Computed values

Pd₄InSn intermetallic (space group C2/m)
functional: r2SCAN meta-GGA
worst-axis resistivity scaling figure of merit ρ0 × λ: 10.0 ×10⁻¹⁶ Ω m²

Nb2V3Ga (space group R-3m)
functional: r2SCAN meta-GGA
worst-axis resistivity scaling figure of merit ρ0 × λ: 11.5 ×10⁻¹⁶ Ω m²

strontium rhodium copper arsenide (Sr₂RhCu₃As₄) (space group P4̄m2)
functional: r2SCAN meta-GGA
worst-axis resistivity scaling figure of merit ρ0 × λ: 44.5 ×10⁻¹⁶ Ω m²

Ag₄Au₅Al intermetallic (space group P4/mmm)
functional: r2SCAN meta-GGA
worst-axis resistivity scaling figure of merit ρ0 × λ: 14.8 ×10⁻¹⁶ Ω m²

Ra₄Pd intermetallic (space group P2/m)
functional: r2SCAN+rVV10
worst-axis resistivity scaling figure of merit ρ0 × λ: 62.4 ×10⁻¹⁶ Ω m²

Sc₅CoAu₂ intermetallic (space group Pbam)
functional: r2SCAN meta-GGA
worst-axis resistivity scaling figure of merit ρ0 × λ: 39.1 ×10⁻¹⁶ Ω m²

FeCo₅Ga₄ intermetallic (space group P4/mmm)
functional: r2SCAN meta-GGA
worst-axis resistivity scaling figure of merit ρ0 × λ: 64.8 ×10⁻¹⁶ Ω m²
spin polarization of the current: 25 %

Ti₅Pd₄Zn intermetallic (space group Pmmm)
functional: r2SCAN meta-GGA
worst-axis resistivity scaling figure of merit ρ0 × λ: 15.7 ×10⁻¹⁶ Ω m²

ScZrZn intermetallic (space group I4mm)
functional: r2SCAN meta-GGA
worst-axis resistivity scaling figure of merit ρ0 × λ: 29.3 ×10⁻¹⁶ Ω m²

VW4Mo (space group C2/m)
functional: r2SCAN meta-GGA
worst-axis resistivity scaling figure of merit ρ0 × λ: 10.4 ×10⁻¹⁶ Ω m²

niobium cobalt boride (Nb₃Co₅B₂) (space group P4/mbm)
functional: r2SCAN meta-GGA
worst-axis resistivity scaling figure of merit ρ0 × λ: 30.5 ×10⁻¹⁶ Ω m²
spin polarization of the current: 76 %

La₆CoBi₂ intermetallic (space group Amm2)
functional: r2SCAN+rVV10
worst-axis resistivity scaling figure of merit ρ0 × λ: 69.9 ×10⁻¹⁶ Ω m²
spin polarization of the current: 37 %

MoRhPd (space group I4mm)
functional: r2SCAN meta-GGA
worst-axis resistivity scaling figure of merit ρ0 × λ: 13.1 ×10⁻¹⁶ Ω m²

YSc₅ intermetallic (space group Cm)
functional: r2SCAN meta-GGA
worst-axis resistivity scaling figure of merit ρ0 × λ: 26.0 ×10⁻¹⁶ Ω m²
spin polarization of the current: 22 %

Ta2FeCo3 (space group R-3m)
functional: r2SCAN meta-GGA
worst-axis resistivity scaling figure of merit ρ0 × λ: 14.3 ×10⁻¹⁶ Ω m²
spin polarization of the current: 38 %

SrPd₉Ga₂ intermetallic (space group I4₁/amd)
functional: r2SCAN meta-GGA
worst-axis resistivity scaling figure of merit ρ0 × λ: 19.5 ×10⁻¹⁶ Ω m²

sodium manganese tantalum sulfide (Na₄Mn₃TaS₈) (space group R3̄m)
functional: r2SCAN meta-GGA
worst-axis resistivity scaling figure of merit ρ0 × λ: 272 ×10⁻¹⁶ Ω m²
spin polarization of the current: 21 %

SrAu₃Ga intermetallic (space group P6₃/mmc)
functional: r2SCAN meta-GGA
worst-axis resistivity scaling figure of merit ρ0 × λ: 20.8 ×10⁻¹⁶ Ω m²

Ca₆Mg₅Sn intermetallic (space group Cmmm)
functional: r2SCAN meta-GGA
worst-axis resistivity scaling figure of merit ρ0 × λ: 25.1 ×10⁻¹⁶ Ω m²

Sc2Co2Sn (space group Immm)
functional: r2SCAN meta-GGA
worst-axis resistivity scaling figure of merit ρ0 × λ: 51.3 ×10⁻¹⁶ Ω m²
spin polarization of the current: 40 %

TiTa intermetallic (space group P4/mmm)
functional: r2SCAN meta-GGA
worst-axis resistivity scaling figure of merit ρ0 × λ: 13.1 ×10⁻¹⁶ Ω m²

La3Ni7Ge4 (space group C2/m)
functional: r2SCAN meta-GGA
worst-axis resistivity scaling figure of merit ρ0 × λ: 31.3 ×10⁻¹⁶ Ω m²

manganese rhodium germanide (Mn₃Rh₄Ge) (space group I4/mmm)
functional: r2SCAN meta-GGA
worst-axis resistivity scaling figure of merit ρ0 × λ: 16.4 ×10⁻¹⁶ Ω m²
spin polarization of the current: 29 %

RhPd₂Cu intermetallic (space group R3m)
functional: r2SCAN meta-GGA
worst-axis resistivity scaling figure of merit ρ0 × λ: 9.73 ×10⁻¹⁶ Ω m²
spin polarization of the current: 5 %

Ta₂CoRh intermetallic (space group P4/mmm)
functional: r2SCAN meta-GGA
worst-axis resistivity scaling figure of merit ρ0 × λ: 18.6 ×10⁻¹⁶ Ω m²

Zr₄Ti₂C₃Sb₃ (space group C2/c)
functional: r2SCAN meta-GGA
worst-axis resistivity scaling figure of merit ρ0 × λ: 27.4 ×10⁻¹⁶ Ω m²

calcium titanium sulfide (CaTi₄S₈) (space group R3̄m)
functional: r2SCAN meta-GGA
worst-axis resistivity scaling figure of merit ρ0 × λ: 51.7 ×10⁻¹⁶ Ω m²
spin polarization of the current: 16 %

Hf5TaC4 (space group C2/m)
functional: r2SCAN meta-GGA
worst-axis resistivity scaling figure of merit ρ0 × λ: 30.9 ×10⁻¹⁶ Ω m²

hafnium titanium nitride (HfTiN) (space group P3m1)
functional: r2SCAN meta-GGA
worst-axis resistivity scaling figure of merit ρ0 × λ: 11.6 ×10⁻¹⁶ Ω m²
spin polarization of the current: 5 %

nickel copper antimonide (NiCuSb₂) (space group P3̄m1)
functional: r2SCAN meta-GGA
worst-axis resistivity scaling figure of merit ρ0 × λ: 15.8 ×10⁻¹⁶ Ω m²

TaNi9In2 (space group P4/mmm)
functional: r2SCAN meta-GGA
worst-axis resistivity scaling figure of merit ρ0 × λ: 29.8 ×10⁻¹⁶ Ω m²
spin polarization of the current: 13 %

BaNi₃Ga₂ intermetallic (space group C2/m)
functional: r2SCAN meta-GGA
worst-axis resistivity scaling figure of merit ρ0 × λ: 53.9 ×10⁻¹⁶ Ω m²